Computed values

| crystal | symmetry | case | method | remark | result |
|---|---|---|---|---|---|
| (101) surface of α-cristobalite SiO2 with 4.9 Q³ silanols/nm² | - | band of the antisymmetric C-H stretch of CH3 bonded to N (the 2nd highest in wavenumber of 3 such; 4 modes per cell) at the reacting site after the step O-H* + Hf(NEtMe)4 → O-Hf(NEtMe)3* + HNEtMe, computational cell 1.6 nm² in area | rev-vdW-DF2 | such values missed their lab check in r2SCAN+rVV10; the product may have lower forms | harmonic wavenumber (intensity-weighted mean) 2957 cm-1 |
| diamond cubic Si | Fd-3m | Fe–B complex (Fe_{i}–B_{Si}), charge 0, C3v symmetry, local vibrational mode: the highest of 2 found about its light atoms | r²SCAN | further local modes may be missing | harmonic wavenumber 646 cm-1; harmonic wavenumber (64-site cell, one k-point) 642 cm-1; harmonic wavenumber (¹⁰B in place of ¹¹B at the defect's B) 673 cm-1; harmonic wavenumber (³⁰Si in place of ²⁸Si at a Si 2.08 Å from the defect's B) 643 cm-1 |